Simulation summary

r2SCAN+D3(BJ) gives Pt3Se8Ta (#12) ([001] axis strained uniaxially by -1.6%) a mean atomic volume of 22.1 Å^3/atom.
HISS predicts that CoMgNi3O8 (#166) (-1.5% biaxial strain parallel to (11-20)) has a mean atomic volume of 9.7 Å^3/atom.
mBJ predicts that MgO7Si2Ti (#5) (remark: doubtful) has an electron band mass of 8.12 mₑ.
PBEsol predicts that Al4GeO4 (#36) has a calculated E_g^dir of 2.424 eV.
MACE-MPA-0 (machine-learned potential) gives Au3CoTi4 (#123) (remark: without LO-TO splitting) a highest phonon wavenumber at q = 0 (without LO–TO splitting) of 242 cm⁻¹.
r²SCAN gives CoRhF6 (R-3) a mean atomic volume of 11.8 Å^3/atom.
HISS predicts that CuNi4SbSn2 (#139) has a mean atomic volume of 16.3 Å^3/atom.
HSE06 predicts that FeNb3Ru2Ti6 (#65) ([100] axis strained uniaxially by -3%) has a mean atomic volume of 15.5 Å^3/atom.